DFT results

According to DFT-r2SCAN, CsAgO (I4/mmm, #139) (on the lattice of RbAgO) has a hole mass (harmonic mean over directions) of 1.811 m_e.

According to DFT-PBEsol, YGa5N6 (Cm) has a hole mass (harmonic mean over directions) of 1.415 m_e.

According to BLYP, Mg2ZnO3 (P-3m1, #164) (+2% biaxial strain in the (0001) plane, other dimensions held) (remark: doubtful) has a hole mass (harmonic mean over directions) of 1.849 m_e.

At the DFT-PBEsol level, K2O6IBr (Cm, #8) shows a hole mass (harmonic mean over directions) of 0.590 m_e, a shear modulus (Hill average) of 15.80 GPa, a Young's modulus (Hill average) of 38.93 GPa, a Poisson's ratio (Hill average) of 0.232, a longitudinal speed of sound in a polycrystal of 3.474 km/s and a transverse speed of sound in a polycrystal of 2.053 km/s.

According to DFT-PBE, GeSiO4 (P2_1, #4) (+0.75% biaxial strain in the (001) plane) has a hole mass (harmonic mean over directions) of 2.774 m_e.

At the DFT-PBEsol level, zinc-blende SiC (+2.4% shear strain between [001] and [110]) shows a hole mass (harmonic mean over directions) of 0.512 m_e, an energy relative to the unstrained cell of 4.536 meV/atom and a shear stress of 5.851 GPa. When unstrained SiC (3C, F-43m) is measured, the hole mass is 0.45 m_e.

At the PBE+D3 level, MgO (Fm-3m) (at 1.5 GPa) shows a hole mass (harmonic mean over directions) of 0.883 m_e.

According to DFT-PBEsol, BaSrTi2O6 (Amm2, #38) (remark: doubtful) has a hole mass (harmonic mean over directions) of 1.181 m_e.

According to PBE+D3(BJ), Ga4TeSe2S (P3m1) (-0.5% uniaxial strain along [11-20]) has a hole mass (harmonic mean over directions) of 0.257 m_e, an energy relative to the unstrained cell of 0.192 meV/atom and a uniaxial stress, positive in tension of -0.411 GPa.

According to DFT-PBE, Ta2O5 (Cmmm) has a hole mass (harmonic mean over directions) of 2.232 m_e.

At the DFT-PBEsol level, Ga3InN4 (P3m1, #156) shows a hole mass (harmonic mean over directions) of 0.379 m_e.

According to DFT-PBE, HfTiO4 (P2_1, #4) (+1% uniaxial strain along [100]) (remark: doubtful) has a hole mass (harmonic mean over directions) of 2.820 m_e.